r²SCAN run on HfSnS2Se2 (Pm, monoclinic), nanosheet, 1 layer (remark: doubtful) finished: work function Φ = 6.10 eV